First-principles data

crystal; system; method; remark; result
clean (110) facet of W; "reaction HfCl4 → HfCl3* + Cl* at a full inhibitor layer of 1-hexyne (bound by BuCCH → C6H9* + ½ H2; 5.4 per nm²), less one molecule per cell,, 1.48 nm² supercell, gas pressure 10 Pa"; transition-state theory on rev-vdW-DF2//r2SCAN+rVV10; "not checked against measurements; from a constrained structure, not a true saddle; the top may be a constrained point on the way into the layer; with estimated vibrations"; "Arrhenius Ea of the reaction from the adsorbed state at 250 °C 1.43 eV; log10 of the forward rate constant from the adsorbed state (s⁻¹) at 250 °C -1.6; log10 of the site-normalised forward rate (s⁻¹) at 250 °C, reverse step neglected -12.0"
clean (110) facet of Mo; "reaction Ru(EtCp)2 → C14H17Ru* + H* (by C-H scission; Ru(EtCp)2 = bis(ethylcyclopentadienyl)ruthenium) at a full inhibitor layer of 3-hexyne (bound by hexyne → C6H9* + ½ H2; 3.3 per nm²), 1.54 nm² supercell, gas pressure 10 Pa"; transition-state theory on rev-vdW-DF2//r2SCAN+rVV10; "not checked against measurements; an unconfirmed saddle; the inhibitors move aside, over an unknown barrier; with estimated vibrations"; "Arrhenius Ea of the reaction from the adsorbed state at 250 °C 1.83 eV; log10 of the forward rate constant from the adsorbed state (s⁻¹) at 250 °C -4.7; log10 of the rate constant of the reverse reaction in s⁻¹ at 250 °C 3.1; log10 of the probability of reaction per gas-surface collision at 250 °C -17.3"
amorphous TiO2 with 4.1 OH/nm²; "reaction O-H* + MoO2Cl2 → O-MoO2Cl* + HCl at a full inhibitor layer of 3-hexyne (bound by hexyne + H* → C6H11*; 2.7 per nm²), less one molecule per cell,, 1.46 nm² supercell, gas pressure 10 Pa"; transition-state theory on rev-vdW-DF2//r2SCAN+rVV10; "not checked against measurements; an unconfirmed saddle; one patch of a glass that a learned potential made; with estimated vibrations"; "Arrhenius Ea of the reaction from the adsorbed state at 400 °C 0.06 eV; log10 of the forward rate constant from the adsorbed state (s⁻¹) at 400 °C 12.8; log10 of the rate constant of the reverse reaction in s⁻¹ at 400 °C 12.8; log10 of the probability of reaction per gas-surface collision at 400 °C -0.2"
amorphous HfO2 with 6.7 OH/nm²; reaction O-H* + Ru(PhEt)(Et-chd) → O-Ru(PhEt)(Et-chd·H)* (Ru(PhEt)(Et-chd) = (1-ethyl-1,4-cyclohexadiene)(ethylbenzene)ruthenium), 1.19 nm² supercell, gas pressure 10 Pa; transition-state theory on HSE06-D3(BJ)//r2SCAN+rVV10; "r2SCAN+rVV10 missed its lab check on sticking probabilities; a lower path may exist; a structure isn't fully relaxed; crowded by its periodic images; one patch of a glass that a learned potential made"; "Arrhenius Ea of the reaction from the adsorbed state at 250 °C 1.55 eV; log10 of the forward rate constant from the adsorbed state (s⁻¹) at 250 °C -2.7; log10 of the rate constant of the reverse reaction in s⁻¹ at 250 °C 6.1; log10 of the site-normalised forward rate (s⁻¹) at 250 °C, reverse step neglected -3.0"
amorphous Al2O3 with 7.2 OH/nm²; "reaction O-H* + MoO2Cl2 → O-MoO2Cl* + HCl at a full inhibitor layer of trichloro(propyl)silane (bound by Si(nPr)Cl3 + H* → SiC3H7Cl2* + HCl; 2.7 per nm²), 1.11 nm² supercell, gas pressure 10 Pa"; transition-state theory on rev-vdW-DF2//r2SCAN+rVV10; "not checked against measurements; from a constrained structure, not a true saddle; one patch of a glass that a learned potential made; the slab has a lower form; with estimated vibrations"; "Arrhenius Ea of the reaction from the adsorbed state at 400 °C 1.05 eV; log10 of the forward rate constant from the adsorbed state (s⁻¹) at 400 °C 3.6; log10 of the probability of reaction per gas-surface collision at 400 °C -9.3"
amorphous SiO2 with 4.1 OH per nm²; "reaction O-H* + RuCp2 → O-Ru(C5H5)* + CpH (RuCp2 = bis(cyclopentadienyl)ruthenium) at a full inhibitor layer of bis(dimethylamino)dimethylsilane (bound by SiMe2(NMe2)2 + H* → SiC4H12N* + C2H7N; 2.1 per nm²), less one molecule per cell,, 1.45 nm² cell, gas at 10 Pa"; transition-state theory on rev-vdW-DF2//r2SCAN+rVV10; "not checked against measurements; one patch of a glass that a learned potential made; the reference layer relaxed to a lower form; the slab has a lower form; with estimated vibrations"; "Arrhenius Ea of the reaction from the adsorbed state at 250 °C 2.28 eV; log10 of the forward rate constant from the adsorbed state (s⁻¹) at 250 °C -10.4; log10 of the rate constant of the reverse reaction in s⁻¹ at 250 °C 5.1; kB T² d ln k_des/dT for the gaseous product at 250 °C 1.08 eV; log10 of the rate coefficient for desorption of the gaseous product in s⁻¹ at 250 °C 7.6; log10 of the probability of reaction per gas-surface collision at 250 °C -21.8"
clean (111) facet of Cu; "reaction Ru(EtCp)2 → C14H17Ru* + H* (by C-H scission; Ru(EtCp)2 = bis(ethylcyclopentadienyl)ruthenium) at a full inhibitor layer of pyrrole (bound by pyrrole → C4H4N* + ½ H2; 4.0 per nm²), 1.48 nm² supercell, gas pressure 10 Pa"; transition-state theory on rev-vdW-DF2//r2SCAN+rVV10; "not checked against measurements; with estimated vibrations"; "Arrhenius Ea of the reaction from the adsorbed state at 250 °C 1.77 eV; log10 of the forward rate constant from the adsorbed state (s⁻¹) at 250 °C -3.2; log10 of the probability of reaction per gas-surface collision at 250 °C -13.6"
Si(100)-(2×1) with two H per dimer, one on each dimer atom; reaction aniline → NHPh* + H* (by N-H scission, opening one of the surface's Si-Si bonds), 1.18 nm² supercell, gas pressure 10 Pa; transition-state theory on rev-vdW-DF2//r2SCAN+rVV10; "this method missed its lab check on sticking probabilities; the saddle covers only part of the step"; "Arrhenius Ea of the reaction from the adsorbed state at 250 °C 1.02 eV; log10 of the forward rate constant from the adsorbed state (s⁻¹) at 250 °C 1.4; log10 of the rate constant of the reverse reaction in s⁻¹ at 250 °C 0.0; log10 of the site-normalised forward rate (s⁻¹) at 250 °C, reverse step neglected -7.8"